Formula; Space group; System; Functional; Remark; Solute–vacancy binding energy (positive = attractive) [eV]
Ta2AlC; P63/mmc; vacancy-mediated Pd diffusion, substitutional on the Al site, paired with V_Al; PBEsol on r²SCAN geometries; not checked against measurements; -0.15
MoP; P-6m2; Ca migration by the vacancy mechanism, on Mo's site, paired with a vacancy of Mo; RPBE on r²SCAN geometries; "not checked against measurements; a structure wasn't relaxed in its final electronic state"; 0.29
TaN; P-62m; vacancy-mediated Cr diffusion, substitutional on the Ta site, paired with V_Ta; RPBE on r²SCAN geometries; "not checked against measurements; may not be converged with the cell's size"; -0.11
Ru2Al3; I4/mmm; vacancy-mediated Pt diffusion, substitutional on the Ru site, paired with V_Ru; PBEsol on r²SCAN geometries; not checked against measurements; 0.18